Computed values

* hydroxylated m-HfO2(-111), OH_t = 2.3 nm⁻² and OH_br = 2.3 nm⁻² (t = terminal, br = bridging), reaction O-H* + HfCp(NMe2)3 → O-Hf(C5H5)(NMe2)2* + HNMe2 (first ligand exchange), cell cross-section 1.31 nm² parallel to the surface: r2SCAN+rVV10 (remark: not checked against measurements; other bonds change too) energy change on going from the separated reactants to the separated products -2.65 eV, reaction energy ΔE, separated reactants → adsorbed products (before desorption) -2.39 eV
* low-density non-crystalline InGaZnO4 (mass density 5.24 g/cm³), O atom (neighbours Zn at 1.86 Å (which has 4 O), Zn at 1.95 Å (4 O), In at 2.05 Å (5 O); 2.39 Å from the defect) at interstitial H (charge 0; as H on metal; nearest metals Zn at 1.8 Å, Ga at 3.1 Å, Zn at 3.2 Å, In at 3.2 Å and In at 3.3 Å): HSE06 on r2SCAN geometries (remark: a learned potential made the glass; this form is never the stable one in HSE06) A_iso(¹⁷O) -51.0 MHz, oxygen-17 principal hyperfine parameter A of smallest magnitude -26.0 MHz, principal value of A(¹⁷O) with the second-largest magnitude -27.0 MHz, largest-magnitude principal component of the oxygen-17 hyperfine interaction -102 MHz
* BN adsorbed on Al-terminated γ-TiAl(110): r2SCAN+rVV10//rev-vdW-DF2 (remark: the same calculation in rev-vdW-DF2 missed its lab check; the slab's lower magnetic state isn't used) ΔE_form with BH3, NH3 and H2 gases as the energy reference -1.41 eV
* amorphous SiO2 with 4.1 Si-CH3 per nm², Al atom (bonded to 3 C, and to O of the surface) of intact adsorbed AlMe3, coverage 0.69 per nm²: r2SCAN on r2SCAN+rVV10 geometries (remark: one small patch, and a learned potential made the glass; at best metastable, as a reacted form is lower) Bader charge on Al in the ground state 2.30 e, atoms-in-molecules (AIM) charge on Al with the core vacancy present and its charge counted 2.38 e, ΔN_Bader of the adsorbate (core-hole state minus ground state, overestimates charge transfer) 0.12
* an isolated pair of neutral Cl and Cd atoms, lowest electronic state found, classical scattering by the repulsive part of the potential, by centre-of-mass energy: scalar-relativistic MP2 (remark: not checked against measurements) diffusion cross section at 100 eV 4.01 Å², diffusion cross section at 300 eV 2.44 Å², diffusion cross section at 1000 eV 1.31 Å²
* H-covered Si(111), reaction SiH4(g) + H* → SiH3* + H2(g) (exchange with a surface group; the molecule's Si atom gives one of its own H atoms to the leaving group, and takes the surface's) at a surface Si atom, 1.15 nm² cell: transition-state theory on ωB97M-V//r2SCAN+rVV10 (remark: not checked against measurements) log10(rate/s⁻¹) per free site from the gas at 1 Torr, 400 °C -11.7, log10(rate/s⁻¹) per free site from the gas at 1 Torr, 600 °C -7.6, log10(rate/s⁻¹) per free site from the gas at 1 Torr, 800 °C -4.9, log10(rate/s⁻¹) per free site from the gas at 1 Torr, 1000 °C -3.1
* Ru (P63/mmc, #194), exchange of a solute Pd atom with a neighboring Ru vacancy, hop length 2.64 Å, hop vector (0.33, 0.67, 0.5) in units of the lattice vectors a, b, c: DFT-PBEsol (remark: not checked against measurements) energy barrier E_b 2.03 eV
* α-Al2O3 (R-3c), interstitial O next to interstitial O, charge -1, spin 1/2, about C1 symmetry, nucleus: O with 3 Al at 1.82 to 1.92 Å and 1 O at 1.90 Å, part of the defect, 1.9 Å from the atom with the most spin: DFT-HSE06 (remark: this charge is never the stable one) a_iso(¹⁷O) -56.3 MHz, ¹⁷O axial hyperfine parameter b with A∥ = a + 2b -78.2 MHz, eQV_zz/h at the ¹⁷O nucleus -5.61 MHz, asymmetry of the EFG tensor 0.49, net spin within the atom's Voronoi cell 0.440 electrons, PAW-sphere s spin population of the atom 0.010 electrons
* Langmuir–Hinshelwood step MoO2I2* + AlH2* → AlH2I* + MoO2I* on Mo(110): harmonic transition-state theory on r2SCAN+rVV10//rev-vdW-DF2 (remark: the same calculation in rev-vdW-DF2 missed its lab check on barriers; a bond is so stretched that an adsorbate may be little more than its pieces; no saddle, and the path may rise further) log10 of the reverse rate constant in s⁻¹ at 300 °C, per site at unit coverages 0.5
* gas-phase reaction cyclo[CH(CH2CH3)CH2CH2CH2CH2] → cyclo[CH2CH2CH2CH2CH] + C2H5: a collision-limit estimate on CCSD(T)//PBE0-D3(BJ) with Lindemann falloff (remark: not checked against measurements) common logarithm of an upper bound to k in s⁻¹ at 300 °C, N2 bath gas at 100 Pa -12.1
* SiO2 on (001) silicon (model 3), Si atom (bonded to 2 O at 1.65 to 1.66 Å and 2 Si at 2.32 to 2.35 Å; 0.7 Å from the defect's centre; 0.9 Å into the Si from the interface) at a regular Si-Si bond with added H (charge -1; 0.5 Å into the Si from the interface) in a stack: HSE06 ΔSCF (remark: atoms' shifts narrowly missed their lab check; one small model of the interface; the passivant doesn't stay bonded at the defect; the named bond stays whole, and another breaks; the frozen core made Si's shifts 12% too large in test molecules) XPS binding-energy shift of Si 2p from the same atom's defect-free value -0.39 eV
* 2×2 Al-adatom reconstruction of clean AlN(0001), reaction H2(g) → H* + H* (dissociative adsorption; H goes to the Al rest atom and H to the Al adatom) at an adatom and the nearest rest atom (bare Al and bare Al), calculated in a cell of 1.00 square nanometers: r2SCAN+rVV10 length of the new H-Al bond in the product (shorter of two) 1.58 Å, length of the new H-Al bond in the product (longer of two) 1.76 Å